First-principles data

When a C atom occupying an O lattice site in B4 ZnO (charge +1, spin 3/2, about C3v symmetry, nucleus: Zn with 4 O at 1.97 Å, 3.24 Å from the atom with the most spin) is calculated with DD-PBE0 on HSE06 geometries (remark: this charge is never the stable one; the isotropic part lacks core polarization), the isotropic part of the zinc-67 hyperfine coupling is -2.03 MHz and the Zn-67 anisotropic HFCC A_dip (A∥ = A_iso + 2A_dip) is 0.11 MHz.

We ran PBEsol on HSE06 geometries on F at an interstitial site in monoclinic InGaZnO₄ (space group P2/m, #10) (Ga and Zn ordered in rows, charge 0, spin 1/2, about Cs symmetry, nucleus: Zn with 4 O at 1.96 to 1.99 Å, 3.53 Å from the atom with the most spin, mean of 2 alike) (remark: the isotropic part lacks core polarization) and found that its isotropic part of the zinc-67 hyperfine coupling is -8.43 MHz and its Zn-67 anisotropic HFCC A_dip (A∥ = A_iso + 2A_dip) is 1.19 MHz.